Calculated properties

* gas-phase dissociative ionization e⁻ + SiCl2(NMe2)2 → SiCl(NMe2)2⁺ + Cl + 2 e⁻: CCSD(T)//ωB97X-D3(BJ) (remark: not checked against measurements) thermodynamic energy threshold E_thr at 0 K 10.66 eV
* In2O3(111) (bixbyite, hydroxylated, bridging OH: 3.4 nm⁻²), C atom (in CH4InO; bonded to 3 H and In) of the adsorbed product of the step O-InMe2* + H2O → O-InMe(OH)* + CH4 (earlier: InMe3 binds at O-H and loses Me as CH4), surface concentration Γ = 0.56 nm⁻²: HSE06 ΔSCF on r2SCAN+rVV10 geometries (remark: its lab check passed, but had no case like this; the product may have lower forms) C 1s BE (vs. E_vac of the adsorbate-free surface, one-point calibration to experiment) 288.78 eV
* OH-terminated anatase TiO2(001) with 4.7 terminal OH groups per nm², reaction OH* + MeSO3H → O3SMe* + H2O (surface group's replacement), A = 1.28 nm² per surface cell: ωB97M-V//r2SCAN+rVV10 (remark: not checked against measurements) pre-reaction adsorption energy, negative when bound -0.95 eV, energy of reaction between isolated reactants and isolated products -0.63 eV, reaction energy to the adsorbed product state, referenced to the separated reactants, before desorption -1.37 eV, energy cost of desorbing the gaseous product from the surface 0.74 eV
* wurtzite ZnO(10-10) bearing 11.9 F per nm² after fluorination, surface Zn atom (bonded to 2 O and F, and to F of the adsorbate; 2.6 Å below the adsorbate-free surface's top heavy atom) beside reacted MoF6 (split into F5MoO (with O from the slab, on Zn) and F (on Zn)), surface concentration Γ = 0.75 nm⁻²: r2SCAN on r2SCAN+rVV10 geometries (remark: the surface is metastable, as it has a lower form; other products may be lower) ground-state q_Bader(Zn) 1.37 e, net Bader charge of the core-ionized zinc atom, core-hole charge included 1.97 e
* Si2H6* → SiH3SiH2* + H* on the Si-terminated CoSi2(111) surface with 1.8 PF3/nm² preadsorbed, in-plane cell area 1.12 nm²: harmonic transition-state theory on RPBE//rev-vdW-DF2 (remark: the barrier may be far too high, as the top wasn't joined to the reactant; any barrier to entering the layer is left out; no saddle, as the path falls straight to the products) log10 of the reactive uptake coefficient at 300 °C, excluding site blocking by the layer -9.2
* monoclinic HfO2 (P21/c), sulfur–scandium defect pair (S_O–Sc_Hf), charge 0, spin 1/2, on the O site with 3 Hf at a mean 2.08 Å, about C1 symmetry, nucleus: O with 3 Hf at 2.07 to 2.13 Å, 2.62 Å from the atom with the most spin: r2SCAN on HSE06 geometries (remark: this charge is never the stable one; in a test radical the isotropic part was over 25% off the all-electron value) ¹⁷O A_iso -6.12 MHz, uniaxial hyperfine constant b of the oxygen-17 nucleus (A∥ = a + 2b) -4.45 MHz
* amorphous ternary oxide containing gallium and zinc in a mole ratio of 1 to 1, O atom (bonded to 2 Ga and 1 Zn; 2.92 Å from the defect) at an O vacancy (charge 0; the missing O was bonded to 3 Ga; nearest metals Ga at 1.6 Å, Ga at 1.7 Å, Ga at 2.4 Å, Zn at 3.0 Å and Zn at 3.4 Å): r2SCAN meta-GGA (remark: not checked against measurements; a learned potential made the glass; with the core hole its sign may differ) initial-state O 1s core-level binding energy shift relative to the O average in the defect-free film -0.01 eV, ΔEB(O 1s, initial state) with respect to the same site in the defect-free cell -0.10 eV
* Gd-doped, O-deficient tetragonal Hf0.5Zr0.5O2 (P42/nmc) with Gd on 12.5% of cation sites and compensating vacancies on 3.12% of O sites, coherent with the (001) plane of the polar phase at 0% biaxial strain, in its own most stable orientation, one SQS supercell (Hf14Zr14Gd4O62): HSE06 on r2SCAN+rVV10 geometries (remark: the same calculation in r2SCAN+rVV10 missed its lab check; the tetragonal cell is distorted, and is tetragonal only on average) relative energy with respect to the ferroelectric Pca2_1 film -2.4 meV per formula unit
* LiRh3 (Imm2), J ⟂ [001] within the (110) surface plane, single crystal, Fuchs-Sondheimer-type diffuse surfaces with p = 0: r2SCAN + a Boltzmann size-effect model (remark: not checked against measurements; its bulk resistivity comes from a calculation that missed its lab check) line resistivity at 295 K (5 nm CD, aspect ratio 1) 35.5 micro-ohm cm, line resistivity at 295 K (10 nm CD, aspect ratio 1) 26.4 micro-ohm cm, line resistivity at 295 K (20 nm CD, aspect ratio 1) 21.8 micro-ohm cm
* α-cristobalite SiO2(101) with a single-silanol surface concentration of 4.9 × 10¹⁴ cm⁻², reaction O-Mg(C5H5)* + N2H4 → O-Mg(NHNH2)* + CpH (co-reactant's ligand exchange; following O-H* + MgCp2 → O-Mg(C5H5)* + CpH; the grafted Mg is bonded to one O and one OH of the surface), in-plane supercell area of 1.63 nm²: transition-state theory on HSE06-D3(BJ)//r2SCAN+rVV10 with a ωB97M-V cluster correction (remark: r2SCAN+rVV10 missed its lab check on barriers; a lower path may exist) log10 k for the surface reaction of the adsorbed reactant (k in s⁻¹, 400 °C) 3.0
* the gas-phase protolysis WBr5 + (CH3)2NNH2 → W(CH3N(CH3)NH)Br4 + HBr: ωB97M-V//ωB97X-D3(BJ) (remark: this method missed its lab check on activation energies; strong spin-orbit coupling is left out) enthalpy of activation at 298 K (doublet pathway, from separated reactants) -34.9 kJ/mol
* NiAl (Pm-3m), bismuth atom occupying an aluminum lattice site: PBEsol on r2SCAN geometries (remark: not checked against measurements) defect formation energy of dissolved Bi, chemical potentials fixed by bulk Bi and bulk Al 3.33 eV
* InSb (F-43m) with Ge replacing 3.12% of the Sb atoms (4.5×10²⁰ cm⁻³), regular array of uncharged dopant atoms, r2SCAN+rVV10-optimized cell of the undoped host, spin-orbit effects omitted: LAK on r2SCAN geometries (remark: not checked against measurements) doped-to-undoped band velocity ratio at the Fermi surface, corrected for supercell band folding 1, Bloch character of the unfolded band at the Fermi energy 98 %, Ge character of the band at the Fermi surface 2.8 %, contribution of the replaced host atom to the band at the Fermi surface before doping 2.4 %
* reaction of adsorbed MoO(OH)Br2 with adsorbed H to form adsorbed MoOBr2 and adsorbed H2O on the Si-terminated (110) facet of Mo5Si3: harmonic transition-state theory on optB88-vdW//rev-vdW-DF2 (remark: the same calculation in rev-vdW-DF2 missed its lab check on barriers; only an estimate, as no saddle converged) log10 of the forward rate coefficient in s⁻¹ per surface site at 200 °C, for unit coverages of the reactants -5.4, log10 of the forward rate coefficient in s⁻¹ per surface site at 300 °C, for unit coverages of the reactants -2.0, log10 of the forward rate coefficient in s⁻¹ per surface site at 400 °C, for unit coverages of the reactants 0.4, base-10 logarithm of the per-site reverse rate constant in s⁻¹ at 300 °C and unit coverages 6.2
* exchange reaction AlH2(C2H5)(g) + SiH4(g) → AlH3(g) + SiH3CH2CH3(g): ωB97M-V//ωB97X-D3(BJ) (remark: not checked against measurements) 298 K activation enthalpy for the singlet channel measured from the separated-reactant asymptote 86.3 kJ/mol
* the gas-phase dissociative ionization e⁻ + Mo(CO)5(py) → Mo(CO)4(py)⁺ + CO + 2 e⁻, py: pyridine: ωB97M-V//ωB97X-D3(BJ) (remark: not checked against measurements; far from the other functionals) thermodynamic energy threshold E_thr at 0 K 8.20 eV